DFT results

When orthorhombic BaAl2O4 in Ama2 is calculated with r2SCAN meta-GGA (remark: signs depend on the cell's orientation), the second-harmonic coefficient (d33) is -1.05 pm/V, the second-harmonic coefficient (d32) is 0.85 pm/V and the second-harmonic coefficient (d31) is 0.34 pm/V.
When monoclinic MoOCl3 in P2_1/c is calculated with r²SCAN+U+rVV10 and HSE06, the strongest infrared line is 342 cm-1, the strongest infrared line's intensity is 210 km/mol, the total infrared intensity is 900 km/mol and the highest polar longitudinal frequency is 1058 cm-1.